According to r²SCAN ΔSCF, an In atom (with a share of the trapped electrons; neighbours O at 2.08, 2.16 and 2.20 Å; nearest metal Zn at 2.57 Å; 4.0 Å from the defect) at interstitial H (charge -1; as a hydroxyl; nearest metals Zn at 2.2 Å, Zn at 2.3 Å, Zn at 2.4 Å, Zn at 2.6 Å and In at 2.8 Å) in amorphous oxide of In and Zn in the atomic ratio 1:3 (remark: not checked against measurements; a learned potential made the glass; it may ionize in a larger cell; metals trap two of the electrons, and in HSE06 such forms are almost never as stable as charge +1; without the cell's charged background, about 0.2 eV higher per unit of positive charge) has a XPS chemical shift ΔE_b of the In 3d level relative to its mean in the defect-free film of -0.48 eV.